First-principles data

Calculations on the (100) surface of LaCoSi (P4/nmm) (8.1 Å film) with DFT (PBE) yield a mean distance to the nearest neighbour of 2.464 Å, a distance between the film's outermost nuclei of 6.389 Å and a shortest distance between two atoms of 2.273 Å.
With DFT (PBEsol), we obtain for a neutral Ge vacancy (site 2 of 2) in GeSi2N4 (Pm) (28-atom cell) a mean outward shift of the defect site's first shell of neighbours of 0.042 Å and a largest shift of a host atom of 0.110 Å.
Calculations on ZrHfY<sub>2</sub>O<sub>7</sub> (Imma) with SevenNet-l3i5 (machine-learned potential) yield a transverse speed of sound in a polycrystal of 3.741 km/s and an elastic Debye temperature of 522.2 K.
Calculations on neutral V<sub>Al</sub> (10-fold site) in Al<sub>8</sub>Cu<sub>4</sub>Y (Immm) (26-atom cell) with DFT (PBEsol) yield a mean outward shift of the defect site's first shell of neighbours of -0.081 Å and a largest shift of a host atom of 0.201 Å.
With PET-OMAD-S (machine-learned potential), we obtain for the (11-20) facet of AuYGe (P6<sub>3</sub>mc) (9.0 Å film) a surface energy of 1.36 J/m².
With PBEsol+D3(BJ), we obtain for rock-salt NaCl (Fm-3m) a calculated widest gap near the Fermi level of 5.310 eV and a calculated gap between filled and empty levels of 5.310 eV. Experiment gives NaCl (Fm-3m) a band gap of 8.5 eV (NaCl structure, approximate value).
Calculations on the (111) facet of NiSi<sub>2</sub> (Fm-3m) (6.2 Å film) with DFT (PBEsol) yield a density of states within about 0.2 eV of the Fermi level of 0.430 states/eV per atom.
Calculations on Sb<sub>2</sub>SeTe<sub>2</sub> (Pm) with PET-OMat-S (machine-learned potential) yield a shear modulus (Hill average) of 7.41 GPa, a Young's modulus (Hill average) of 18.72 GPa, a Poisson's ratio (Hill average) of 0.263, a longitudinal speed of sound in a polycrystal of 2.007 km/s, a transverse speed of sound in a polycrystal of 1.139 km/s and an elastic Debye temperature of 116.9 K.